r2SCAN gives Si substituting for I (site 1 of 2) in ZnI2O6 (P21) (12.5% Si) a total spin magnetic moment of the cell of 1.001 Bohr magnetons and a maximum local spin moment of 0.235 Bohr magnetons.